formula; space group; functional; remark; mixing enthalpy with respect to P63mc AlN and P63mc AlAs [meV atom⁻¹]
Al6AsN5; #157; LDA; doubtful: it includes the strain energy of another functional's geometry; 163.2